Q: What does DD-PBE0 on HSE06 geometries give for N on O's site next to S on O's site in β-Ga2O3 (C2/m) (charge 0, spin 1/2, on the O site with 3 Ga at a mean 1.91 Å and the O site with 3 Ga at a mean 1.87 Å, about C1 symmetry, nucleus: Ga with 4 O at 1.83 to 1.86 Å, 3.29 Å from the atom with the most spin) (remark: this charge is never the stable one)?
A: The net spin within the atom's Voronoi cell is -0.001 electrons.

Task: estimate the r²SCAN on HSE06 geometries result for a Co atom occupying a Zr lattice site in monoclinic zirconia (charge -2, spin 3/2, about C1 symmetry, nucleus: Co with 6 O at 2.06 to 2.32 Å, part of the defect and with the most spin).
Answer: net spin within the atom's Voronoi cell 2.706 electrons

Task: estimate the LC-ωPBE result for a Si dangling bond (backed by three Si, a centre of the Pb family) near the interface of SiO2 on Si(110) (0.9 Å into the Si from interface 1, total charge 0, reaction: Si• + HCl → Si-Cl + H) (remark: one path at one site in one model; not checked against measurements).
Answer: ΔE of reaction, isolated reactants to isolated products 0.69 eV

Task: estimate the LAK on r²SCAN geometries result for an O atom (bonded to 3 In at 2.06 to 2.12 Å) in amorphous In-Ga-Zn oxide (In:Ga:Zn = 3:2:1) (defect-free, quenched sample 6) (remark: such values missed their lab check; a learned potential made the glass).
Answer: ¹⁷O quadrupolar coupling constant C_Q 3.83 MHz

Task: estimate the one-shot HSE06 on r²SCAN+rVV10 orbitals and geometries result for a free-standing (112) film of 8 cation layers cut from tetragonal (P42/nmc) HfO2 (indexed on a 3.6 × 3.6 × 5.2 Å cell, with 3 HCl taken up on each face per 36 Å² cell) (remark: not checked against measurements; it may have no barrier to the lower form; only metastable).
Answer: γ_surf (mean of both faces, relative to the crystal and free HCl at 0 K) -0.20 J m-2 and energy above the monoclinic bulk (space group P21/c), with HCl referenced to the free molecule at 0 K 99.5 meV per cation

Q: What does HSE06-D3(BJ)//r²SCAN+rVV10 with a CCSD(T) cluster correction give for the etch step H2O2(g) → H2O (near the surface, with no covalent bond to it) + O (on the site's own Si and its neighbour Si), with the surface's Si-Si (the named bond) parted (the first reaction of H2O2 near the Si-Si chain bond of (*Si)(*SiH)2SiH) on Si(110) with a monolayer of H (one on each outermost Si atom) (1.25 nm² cell) (remark: not checked against measurements)?
A: The binding energy of the reactant to the surface (negative if bound) is -0.17 eV and the E_rxn (product minus isolated reactants) is -4.96 eV.

Task: estimate the ωB97M-V//r²SCAN+rVV10 result for the etch step (*GeH)(*Si)2Si(OH) + HCl(g) → (*Si)2SiCl(OH) + *GeH2 (HCl breaking the Si-Ge dimer bond) on Si0.5Ge0.5(100) with Si–Ge dimers carrying OH on Si and H on Ge, on alternate sides of the row (at a site where one Si atom starts bonded to O at 1.66, Si at 2.35, Si at 2.37, Ge at 2.47 Å, 1.22 nm² cell) (remark: not checked against measurements; one random arrangement of the alloy).
Answer: initial-state adsorption energy E_ads (negative values indicate binding) -0.42 eV and energy change from the separated reactants to the product -1.22 eV

Task: estimate the HSE06 result for interstitial N in cristobalite-like GeSe2 (I-42d) (remark: a lower state may be missing; the host's gap may be too narrow; this method missed its lab check).
Answer: (1+/0) level relative to the valence band maximum 0.91 eV, (1+/0) level's depth below the conduction band minimum 1.53 eV, (0/1-) level relative to the valence band maximum 1.43 eV and (0/1-) level's depth below the conduction band minimum 1.02 eV

Task: estimate the CCSD(T)//ωB97X-D3(BJ) result for the gas-phase dissociative ionization e⁻ + Si(NMe2)(OMe)2 → Si(OMe)2 + NMe2⁺ (rearranged) + 2 e⁻ (remark: not checked against measurements).
Answer: 0 K thermochemical threshold energy 7.69 eV

Q: What does RPBE on rescaled PBEsol geometries give for a freestanding (111) thin film (t = 1.4 nm) of nickel (Fm-3m) (7 atomic layers) (remark: not checked against measurements)?
A: The energy per atom relative to the bulk crystal at 0 K is 0.164 eV atom⁻¹ and the (E − E_bulk)/A at 0 K (A the nominal surface area) is 1.68 J m-2.

Task: estimate the r2SCAN result for β-Ga2O3 (C2/m) with Mn on 8.33% of the Ga sites (3.2×10²¹ cm⁻³) (periodic array of neutral dopants, site beside 6 O, at the undoped r2SCAN lattice, site symmetry m, no spin-orbit coupling) (remark: not checked against measurements; another form is close in energy, and other methods may prefer it).
Answer: calculated first moment of the lowest majority-spin in-gap impurity band above the VBM 1.78 eV, calculated minimum energy of the lowest spin-majority impurity band in the band gap, measured from the valence band maximum 1.60 eV, calculated lowest spin-majority gap impurity band, upper edge above the VBM 1.98 eV, occupied fraction of the lowest majority-spin defect band in the energy gap 100 %, Mn-projected weight of the lowest spin-majority gap impurity band 60 % and Mn-neighbor share of the lowest majority-spin in-gap impurity band 33 %

Q: What does r2SCAN give for a Ga atom (bonded to 4 O; 3.95 Å from the defect) at interstitial H (charge +1; as a hydroxyl; nearest metals Ga at 2.4 Å, Ga at 2.4 Å, Ga at 2.8 Å, Zn at 3.0 Å and Ga at 3.1 Å) in a-InGaZnO (In:Ga:Zn = 1:4:1) (remark: such values missed their lab check; a learned potential made the glass)?
A: The ⁷¹Ga C_Q is -18.0 MHz and the EFG asymmetry parameter η is 0.86.

Q: What does r²SCAN ΔSCF on r²SCAN+rVV10 geometries give for a surface O atom (bonded to H and 2 Al, and to Ta of the adsorbate; donating 2 H bonds to O; 0.1 Å above the adsorbate-free surface's top heavy atom; one of 2 alike) beside the adsorbed product of the step O-H* + Ta(NtBu)(NEt2)3 → O-Ta(NtBu)(NEt2)2* + HNEt2 on hydroxylated (0001) surface of α-Al2O3 with a bridging OH density of 15.3 nm⁻² (coverage 0.73 per nm²) (remark: its lab check passed, but had no case like this; the product may have lower forms)?
A: The O 1s binding energy (referenced to the vacuum level of the adsorbate-free surface, calibrated to one measured line) is 535.76 eV, the O 1s binding energy shift relative to the substrate peak is 1.52 eV, the O 1s XPS shift due to initial-state effects, measured from the substrate's own peak is 1.14 eV and the final-state contribution to the O 1s core-level shift relative to the substrate peak is 0.38 eV.

Task: estimate the PBEsol with a finer k-mesh on r²SCAN+rVV10 geometries result for a shorted capacitor of tetragonal (P4mm) PbZr0.5Ti0.5O3 (001) between Ir(001) electrodes (17 cation planes thick, ending in (Zr,Ti)O2, ordered alloy, fcc Ir strained to fit the film, abrupt single-domain model) (remark: the same calculation in HSE06 missed its lab check; carriers spilled into the film in r2SCAN+rVV10, so barriers and fields reflect a pinned band edge, not the interface).
Answer: electron injection barrier at the electrode from which the polarization points away 0.96 eV, electron Schottky barrier height with polarization pointing toward the interface -0.10 eV, hole barrier Φh at the interface with negative bound polarization charge 1.46 eV and hole barrier Φh at the interface with positive bound polarization charge 2.51 eV

Q: What does PBE0-D3(BJ)/SMD//B3LYP-D4 give for the reaction of aqueous HF2⁻ and NH4⁺ with Si(OSiH3)2(SiH3)-H that breaks its Si-H bond (a cluster representing the native oxide on silicon) (3 further explicit waters, etchant at 1 mol/L, its parts already together, associative path) (remark: this method missed its lab check)?
A: The Gibbs free energy of association of the separated reactants into the reactant complex at 25 °C is 34.0 kJ mol⁻¹, the ΔG_TS1 relative to the sum of the isolated reactants (Si–F bond making, T = 25 °C) is 52.2 kJ mol⁻¹, the ΔG(separated reactants → intermediate adduct) at 25 °C is 39.6 kJ mol⁻¹, the Gibbs free energy ΔG at 25 °C of the second transition state, in which the Si–H bond breaks and hydrogen is transferred, referenced to infinitely separated reactants is 59.9 kJ mol⁻¹ and the Gibbs free energy of the product complex relative to the separated reactants at 25 °C is -70.8 kJ mol⁻¹.

Q: What does r2SCAN give for an O vacancy holding one H in amorphous In-Al-Zn oxide (In:Al:Zn = 3:1:2) (charge +1, with H bonded to In at 1.85 Å, In at 1.97 Å, and 2.56 Å from the nearest O) (remark: a learned potential made the glass; this method's wavenumbers just missed their lab check)?
A: The ω_max of H (harmonic) is 1505 1/cm and the q_Bader(H) is -0.45 e.